With r2SCAN+rVV10, we obtain for the etch step SOCl2(g) → Cl (on 1 Ga) + SOCl (on 1 As) (SOCl2 breaking its S-Cl bond) on clean GaAs(110) (supercell cross-section 1.35 nm²) a ΔZPE‡ (relative to the adsorbed state) of -0.01 eV, a ZPE correction to ETS (referenced to the separated reactants) of 0.00 eV, a change in zero-point energy upon adsorption, before reaction of 0.01 eV and a ZPE(product) − ZPE(separated reactants) of 0.01 eV.
With r2SCAN+rVV10, we obtain for the etch step (*As)2(*AsCl)InCl → the surface without it + InCl(g) (InCl leaving; once the site has reacted with 1 Cl2) on pristine InAs(110) surface (1.57 nm^2 surface supercell) (remark: it's only for a move to another site; other bonds change too; the saddle covers only part of the step; the saddle may be that of another motion) a zero-point correction to the activation barrier of -0.04 eV.